[DFT-HSE06] Sn3S4Te2 in #164: calculated E_gap = 0.0 eV
[PET-MAD-S 1.6+D3(BJ) (machine-learned potential)] PtSnS4 in #156, (1,1) superlattice: bulk modulus = 48 GPa
[DFT-HSE06] Ga3AuBa in #107 (remark: without LO-TO splitting): highest phonon wavenumber at q = 0 (without LO–TO splitting) = 172 cm^-1
[DFT (LDA)] RhOsFeGe in #216 (remark: doubtful: it includes the strain energy of another functional's geometry): ΔEf = 0.0 eV/atom
[DFT-HSE06] RuTi3 in #71: electronic DOS in a window of about ±0.2 eV centered on the Fermi energy = 0.741 states/eV per atom, average electron speed at the Fermi level = 3.173 10⁵ m/s, G_VRH = 92.10 GPa, polycrystalline Young's modulus (Hill) = 232.9 GPa, ν (Hill average) = 0.264, aggregate compressional wave velocity VP = 6.644 km s⁻¹
[DFT-PBEsol] GaHI in #71: harmonic average of the effective mass of holes over crystal directions = 0.306 m_e
[PET-OMAD-S+D3(BJ) (machine-learned potential)] InGa3Te3S in P3m1, +2% biaxial strain in the (0001) plane, other dimensions held: lowest zone-center optical phonon frequency (negative if imaginary) = 21.40 cm^-1
[DFT-PBEsol] Pd3S in Cmcm: electronic DOS in a window of about ±0.2 eV centered on the Fermi energy = 0.385 states/eV per atom